DFT results

[PBEsol on HSE06 geometries] elemental silicon, substitutional cobalt, charge -1, spin 1, about Cs symmetry, nucleus: Si with 1 Co at 2.31 Å and 3 Si at 2.34 to 2.35 Å, 2.31 Å from the atom with the most spin (remark: the isotropic part lacks core polarization): isotropic ²⁹Si hyperfine coupling a = -16.9 MHz, axial ²⁹Si hyperfine coupling b (A∥ = a + 2b) = -6.44 MHz